When the gas-phase dissociative ionization e⁻ + pyrrolidine → C4H8N (SMILES [CH]1CCCN1) + H⁺ + 2 e⁻ is calculated with r2SCAN-D4//ωB97X-D3(BJ), the thermodynamic threshold energy at 0 K is 17.18 eV.

We ran rev-vdW-DF2 with HSE06 band edges on substitutional Sn on the C site (SnC) in 4H-SiC (at the 2b position with 4 silicon neighbors averaging 1.88 Å away, atoms exchanged with the elements in their pure form) (remark: not converged with the cell's size; not checked against measurements) and found that its energy of defect formation with the Fermi level at the gap centre is 8.10 eV and its energetically most favorable charge state, Fermi level halfway between VBM and CBM is 0.00 e.

We ran rev-vdW-DF2//r2SCAN+rVV10 on the reaction Al* + 3 F* + 2 C2H6(g) → Al vacancy + AlF(C2H5)2(g) + 2 HF(g) at a top Al atom (originally bonded to 3 F and 3 O) on fluorinated α-Al2O3(0001) with 10.2 F/nm² (rebuilt surface, 1.37 nm² simulation cell) (remark: r2SCAN+rVV10 missed its lab check on which materials etch; the starting site has a lower form; the surface has many rebuilt forms, and lower ones may exist) and found that its overall ΔE per removed atom is 7.84 eV.

We ran r2SCAN+rVV10 on wurtzite Al0.75Sc0.25N with Gd on 16.7% of the cation sites (stress-free, one quasi-random Al28Sc12Gd8N48 cell, uniform polarization reversal through the layered hexagonal structure) (remark: this method missed its lab check; real films switch at far lower fields) and found that its intrinsic coercive field from the maximum slope of the switching path, forward is 16.4 MV/cm and its homogeneous-switching coercive field from the path's steepest slope, backward is 18.1 MV/cm.

We ran r2SCAN+rVV10//rev-vdW-DF2 on the reaction Ni(CH2CHCH2)(Cp)* + H* → Ni(Cp)* + CH3CHCH2* on Ni-terminated δ-Ni2Si(100) (axes b < a < c) (remark: the same calculation in rev-vdW-DF2 missed its lab check; only an estimate, as no saddle converged) and found that its ΔE‡ from the separately adsorbed reactants is 0.82 eV.

When [Sn(C2H3O2)(OH)5]²⁻ in aqueous solution (octahedral, singlet, ligand bound by 1 carboxyl O; ligand, in any protonation state: acetate) is calculated with ωB97M-V/SMD//B3LYP-D4 with no outer waters, the highest occupied molecular orbital (HOMO) energy is -9.887 eV, the E(LUMO) (may correspond to a diffuse state) is 0.633 eV, the continuum solvation energy is -881.9 kJ mol⁻¹ and the molecular dipole moment referenced to the center of mass is 7.51 D.

We ran LDA on a 4-layer stack of H-MoTe2 in AbA BcB CbC BcB stacking (stacking written from the bottom layer up, anion sites capitalized) (remark: not checked against measurements; the LDA lacks long-range dispersion) and found that its interlayer binding energy per van der Waals gap is 14.92 meV/Å^2.

We ran LDA on r2SCAN+rVV10 geometries on an isolated slab with 4 metal-atom layers built from bulk ferroelectric Pca21 Hf0.5Zr0.5O2 in the (101) orientation (c-axis polarization, alternating hafnium and zirconium planes, uncovered surfaces) (remark: not checked against measurements; includes the effect of the field from its faces' net charge) and found that its surface excess energy per unit area relative to the parent crystal, averaged over both sides is 1.916 J m-2 and its ΔE vs. bulk monoclinic (P21/c) is 1143.9 meV per cation.